First-principles data

With r²SCAN, we obtain for a neutral vacancy on the In sublattice (V_In) in Mg6InAl (space group No. 123) (32-site supercell, all Δμ = 0 relative to the elemental phases) (remark: doubtful) an energy of formation of 1.33 eV.

With r²SCAN, we obtain for a neutral vacancy on the P sublattice (V_P) in B4PAs2Sb (space group No. 25) (32-site supercell) (remark: doubtful) a net spin magnetic moment per cell of 0.500 μB and a maximum site-projected spin moment of 0.244 μB.

With PBEsol, we obtain for a neutral Br vacancy in Zn2PBr (space group P-4m2) (32-atom cell) a net spin magnetic moment per cell of 0.926 μB and a maximum site-projected spin moment of 0.024 μB.

Calculations on a neutral vacancy on the Ni sublattice (V_Ni) in CoNi (space group No. 164) (36-site supercell) with r²SCAN (remark: doubtful) yield a net spin magnetic moment per cell of 43.94 μB.

With HSEsol, we obtain for the (101) surface plane of Hf3Ru2Ir (space group No. 123) (thickness t = 9.2 Å) (remark: doubtful: it includes the strain energy of another functional's geometry) a surface formation energy of 2.69 J m⁻².

With HSE12, we obtain for a freestanding sheet of Hf2Zr2S7Se (space group No. 8) (2 ML) (remark: doubtful: the k-mesh, or the interpolation on it, may be too coarse) an electron affinity χ of 4.95 eV.

Calculations on Sn substituting for Sb in HfNb2Sb (space group Cmcm) (25% Sn) with PBEsol yield a D(E) averaged from about 0.4 eV below to about 0.4 eV above E_F of 0.733 states/eV per atom.

Calculations on a neutral vacancy on the Sn sublattice (V_Sn) in a sheet of Sn3S4Se2 (36-site supercell) with LDA (remark: doubtful) yield an electron affinity χ of 5.35 eV.

With GW (G0W0@r²SCAN), we obtain for a neutral vacancy on the S sublattice (V_S) (site 3 of 3) in GaS (space group No. 12) (36-site supercell) a calculated max. energy gap near E_F of 2.394 eV and a calculated E_LUMO − E_HOMO of 2.394 eV. As measured, undoped GaS (phase not stated) has a band gap of 2.53 eV (single crystal, 298 K, indirect).

With r²SCAN, we obtain for a neutral Zn vacancy (site 3 of 3) in Be2HgZn3Te6 (space group Cm) (36-atom cell, from the pure elements) an energy of formation of 2.33 eV.

With PBEsol, we obtain for Au incorporated on the Mn sublattice (Au_Mn) in KMnCO3F (space group No. 188) (1/6 substitution) (remark: not the ground state) a net spin magnetic moment per cell of 24 μB and a maximum site-projected spin moment of 4.229 μB.

With HSE06+D3, we obtain for a sheet of CdHgAsBr (space group Pmma) (1 layer) an average nearest-neighbour interatomic distance of 2.590 Å, a vertical height h between the lowest and highest atoms of 9.593 Å, a unit-cell edge length a of 4.660 Å and a unit-cell edge length b of 10.96 Å.

Calculations on Ba2CuZn (space group P63/mmc) with r²SCAN+rVV10 yield a D(E) averaged from about 0.4 eV below to about 0.4 eV above E_F of 0.819 states/eV per atom.

With PBEsol, we obtain for Co incorporated on the Pd sublattice (Co_Pd) in MnFe3PdNi (space group No. 6) (1/6 substitution) (remark: doubtful) a D(E) averaged from about 0.4 eV below to about 0.4 eV above E_F of 1.056 states/eV per atom and a spin polarization near E_F of -7.84 %.

With PET-OMat-S (machine-learned potential), we obtain for Mg4HfZr3Rh4Ga4 (space group No. 215) a bulk modulus B_0 of 114 GPa.

With MACE-MPA-0 (machine-learned potential), we obtain for a neutral Nb vacancy (4-fold site) in Nb3Ge2 (space group P4/mbm) (30-atom cell, Ge-rich) an energy of formation of 1.75 eV.

Calculations on Cu incorporated on the Ir sublattice (Cu_Ir) in TiIrCoAl (space group No. 216) (1/8 substitution) with r²SCAN yield a D(E) averaged from about 0.4 eV below to about 0.4 eV above E_F of 0.352 states/eV per atom, a net spin magnetic moment per cell of 9.978 μB and a maximum site-projected spin moment of 1.400 μB.

With HSE12s, we obtain for the (001) surface plane of TlPO3 (space group No. 14) (thickness t = 12.1 Å) an electron affinity χ of 2.34 eV.

Calculations on neutral Al on the Pt site (Al_Pt) (5-fold site) in LaPt2AlSi (space group No. 129) (40-site supercell, all Δμ = 0 relative to the elemental phases) with WC (remark: doubtful: it includes the strain energy of another functional's geometry) yield an energy of formation of 1.71 eV.

Calculations on a neutral vacancy on the In sublattice (V_In) (13-fold site) in Ag4CuIn (space group No. 8) (36-site supercell) with vdW-DF2 yield a D(E) averaged from about 0.4 eV below to about 0.4 eV above E_F of 0.280 states/eV per atom.

With BEEF-vdW, we obtain for Co substituting for Zn in Hf4ZnN3 (space group P63/mmc) (1 in 6) (remark: doubtful: it includes the strain energy of another functional's geometry) a substitutional energy of 0.69 eV.

With LDA, we obtain for the (110) surface plane of Sr4Mg3 (space group No. 139) (thickness t = 8.6 Å) a surface formation energy of 0.49 J m⁻².

With PBEsol, we obtain for a neutral P vacancy in Cs2Al2P2O9 (space group P-1) (45-atom cell) a net spin magnetic moment per cell of 1 μB and a maximum site-projected spin moment of 0.402 μB.

Calculations on Bi substituting for Ge in wurtzite-stannite Cu2CdGeS4 (space group Pmn21) (1 in 4) with PBEsol yield a calculated max. energy gap near E_F of 0.609 eV and a calculated E_LUMO − E_HOMO of 0.000 eV. As measured, undoped Cu2CdGeS4 (orthorhombic, Pmn21) has a band gap of 2.05 eV.